With r²SCAN, we obtain for monoclinic Sr2MnOsO6 (space group C2/c, no. 15) a volume of 12.1 Å³/atom.
Calculations on LiMn4CrO8 (space group Cm) with r2SCAN+U yield a density of 4.56 g/cm³ and an energy above competing phases of 27 meV/atom.
With G0W0 from r2SCAN, we obtain for Cs4P2O7 (space group C2/m) a calculated excess of the least direct gap over the band gap by G0W0, before the exciton of 0.00 eV.
With HSE, we obtain for cubic BaH2 (space group Fm-3m, no. 225) a calculated least direct gap of 3.12 eV.
Calculations on rhombohedral CsPaS3 (space group R-3m, no. 166) with r2SCAN+rVV10 yield a magnetic moment of 0.00 μB/atom.
Calculations on hexagonal Gd2MoRu3 (space group P63/mmc, no. 194) with r²SCAN yield a shear modulus of 31 GPa and a Young's modulus of 87 GPa.
Calculations on Rb2AgNbS4 (space group I-4) with r²SCAN yield a density of 3.46 g/cm³, an energy above competing phases of 65 meV/atom and a cohesive energy of 3.97 eV/atom.
Calculations on monoclinic NaFe(SO4)F (space group C2/c, no. 15) with r2SCAN+U yield a magnetic moment of 0.00 μB/atom.
With r²SCAN, we obtain for BaMgSi (space group Pnma) a formation energy of -0.42 eV/atom.
With r²SCAN, we obtain for tetragonal MgUHf2N4 (space group I4/mmm, no. 139) a magnetic moment of 0.00 μB/atom.
Calculations on monoclinic Li2TiO3 (space group C2/m, no. 12) with r²SCAN yield a bulk modulus of 119 GPa.
Calculations on rhombohedral Li3P (space group R3m, no. 160) with LAK yield a calculated least direct gap of 2.80 eV.
Calculations on rhombohedral KTl2Au3Te3 (space group R-3c, no. 167) with r²SCAN yield a volume of 30.8 Å³/atom.
With r²SCAN, we obtain for rhombohedral Li2Yb8O9 (space group R-3m, no. 166) a formation energy of -2.97 eV/atom.
With r²SCAN, we obtain for orthorhombic Ca5Te3O14 (space group Cmce, no. 64) an electronic permittivity by r2SCAN of 3.57.
With r²SCAN, we obtain for orthorhombic Gd2MnFeC4 (space group Amm2, no. 38) a density of 7.65 g/cm³, an energy above competing phases of 6 meV/atom, a cohesive energy of 6.08 eV/atom and a states at Fermi level of 0.35 per eV per atom.